First-principles data

| Formula | Space group | Case | Functional | Remark | Result |
|---|---|---|---|---|---|
| baddeleyite-type HfO$_{2}$ | - | Ta$_\text{Hf}$–Zr$_\text{Hf}$ | HSE | shallow levels aren't counted | highest stable charge state 1 e; most negative thermodynamically stable charge state -1 e |
| monoclinic Cu$_{2}$CdSiTeSe$_{3}$ | Cm | point defect N$_\text{Se}$, Wyckoff site 2a, (x, y, z) = (0.89, 0, 0.74), atomic chemical potentials minimizing the defect formation energy | r²SCAN with HSE06 band edges | - | ΔE$_{f}$(q = 0) with the Fermi energy at the VBM 3.33 eV; ΔE$_{f}$(q = -1) with the Fermi energy at the VBM 3.47 eV |
| tetragonal Sc$_{2}$Mg$_{2}$CuAgAu$_{2}$ (101) | P-4m2 | outermost layer CuAg, subsurface 2 Sc | r²SCAN | - | work function 3.85 eV |
| monoclinic Cu$_{2}$CdSiSeS$_{3}$ | Cm | point defect H$_\text{i}$ | r²SCAN with HSE06 band edges | further charges may be stable | (+/−) transition level above the valence band 1.14 eV; (+/−) transition level below the conduction band 0.95 eV |
| double perovskite Nd$_{2}$CoMnO$_{6}$ (10-1) | - | outermost layer O, subsurface O and O, from the bulk band edges | HSE | 4f levels left out | ionization potential 6.09 eV |
| monoclinic Ta$_{3}$VO$_{8}$ | Cm | - | r²SCAN | - | size of the spin moment per vanadium atom with spin-orbit interaction included 1.86 μ_B |
| cubic Ba$_{2}$AlNbO$_{6}$ | Fm-3m | point defect Al$_\text{Nb}$ | r²SCAN with HSE06 band edges | further charges may be stable | zero-phonon line for electron capture in charge state -1 3.18 eV; structural relaxation energy after a defect of charge -1 captures an electron 0.89 eV; average vibrational quantum for electron capture by a centre of charge -1 59 meV; Huang–Rhys factor (lower bound) for electron capture in the -1 charge state 15.1; classical activation energy for non-radiative electron capture by a centre of charge -1 1.47 eV; PL peak position for radiative electron capture by the -1 charge state 2.29 eV |
| LiNbO3-type ZnGeO3 | R3c | interstitial H | HSE | - | (+/0) donor level above the valence band 3.67 eV; (+/0) donor level below the conduction band 0.01 eV |